Calculated properties

formula	symmetry	theory	computed E_g [eV]
tetragonal ZrCoAs2	P4/nmm, tetragonal	r²SCAN	0.00